Computed values

Formula & Symmetry & Theory & Volume [Å³/atom] \\
\hline
Ni2(OH)4·H2O & P1 & r²SCAN+rVV10 & 8.8 \\